First-principles data

Compound  Symmetry  Theory  Bulk electronic density of states at EF [states/(eV atom)]
Ni (nickel)  #225  r2SCAN on rescaled PBEsol geometries  1.20
Ni2Al3  P-3m1  PBEsol on rescaled r2SCAN geometries  0.273